TiReAs2 (space group Pmc21) was studied in DFT-PBEsol, where its energy of formation equals -0.5 eV/atom.